When NaCuS (#129) (biaxially strained by +3% in the (001) plane, cell otherwise fixed) is calculated with DFT-r2SCAN, the electron effective mass is 0.16 mₑ.

When In2Ga2AlAs5 (R3m) (+1% uniaxial strain along [11-20]) is calculated with PET-OMat-S (machine-learned potential), the volume is 26.2 Å³ per atom.